N at the Σ7 (21-30)[0001] symmetric tilt grain boundary in hcp Ru, interstitial, 1.64 solute atoms per nm²; PBEsol + Landauer transport (remark: the same calculation in r2SCAN missed its lab check on pure metals' clean boundaries); ΔγGB (specific resistance change from the clean GB): 0.098 fΩ m²; specific resistance: 0.678 fΩ m²; 1 − T̄ (T̄ = mean electron transmission probability): 49.7 %; conductance per area from the Landauer formula: 0.7334 ×10¹⁵ S/m²
Si at the Σ5 (001) twist grain boundary in fcc Rh, substituting for Rh, 2.77 solute atoms per nm²; LAK + Landauer transport (remark: the same calculation in r2SCAN missed its lab check on pure metals' clean boundaries; the solute changed the boundary's structure; may not be converged); ΔγGB (specific resistance change from the clean GB): 0.065 fΩ m²; specific resistance: 0.440 fΩ m²; 1 − T̄ (T̄ = mean electron transmission probability): 51.3 %; conductance per area from the Landauer formula: 1.167 ×10¹⁵ S/m²
fcc-Cu bicrystal with interstitial C at the asymmetric Σ27 (1 -4 1)/(-11 -4 5) interface, 35.4° misorientation, site ranked 47 of 65 from the most stable by a learned potential, 1.23 solute atoms per nm²; LAK + Landauer transport (remark: the same calculation in r2SCAN missed its lab check on pure metals' clean boundaries); ΔγGB (specific resistance change from the clean GB): 0.114 fΩ m²; specific resistance: 0.285 fΩ m²; 1 − T̄ (T̄ = mean electron transmission probability): 24.3 %; conductance per area from the Landauer formula: 0.8541 ×10¹⁵ S/m²
O at the Σ11(113)[1-10] STGB in bcc Mo, interstitial, 1.01 solute atoms per nm²; r²SCAN + Landauer transport (remark: this method missed its lab check on pure metals' clean boundaries; may not be converged); ΔγGB (specific resistance change from the clean GB): 0.086 fΩ m²; specific resistance: 0.944 fΩ m²; 1 − T̄ (T̄ = mean electron transmission probability): 53.5 %; conductance per area from the Landauer formula: 0.5668 ×10¹⁵ S/m²
Ru-for-Al substitution at the Σ7 [-111] (321) symmetrical tilt GB of RuAl (CsCl prototype), 3.0 solute atoms per nm²; PBEsol + Landauer transport (remark: the same calculation in r2SCAN missed its lab check on pure metals' clean boundaries; may not be converged); ΔγGB (specific resistance change from the clean GB): 0.21 fΩ m²; specific resistance: 1.28 fΩ m²; 1 − T̄ (T̄ = mean electron transmission probability): 63.7 %; conductance per area from the Landauer formula: 0.4966 ×10¹⁵ S/m²
symmetric Σ5 [001] tilt grain boundary on the (310) plane of CsCl-type NiAl containing Sn in place of Ni, 3.86 solute atoms per nm²; LAK + Landauer transport (remark: the same calculation in r2SCAN missed its lab check on pure metals' clean boundaries; the solute changed the boundary's structure; may not be converged); ΔγGB (specific resistance change from the clean GB): 0.389 fΩ m²; specific resistance: 0.984 fΩ m²; 1 − T̄ (T̄ = mean electron transmission probability): 49.5 %; conductance per area from the Landauer formula: 0.5035 ×10¹⁵ S/m²
Cl impurity in a Σ3 [1-10](112) symmetric tilt boundary of FCC Ir, substituting for Ir, 2.76 solute atoms per nm²; PBEsol + SOC + Landauer transport (remark: the same calculation in r2SCAN missed its lab check on pure metals' clean boundaries; may not be converged); ΔγGB (specific resistance change from the clean GB): 0.114 fΩ m²; specific resistance: 0.715 fΩ m²; 1 − T̄ (T̄ = mean electron transmission probability): 57.6 %; conductance per area from the Landauer formula: 0.8057 ×10¹⁵ S/m²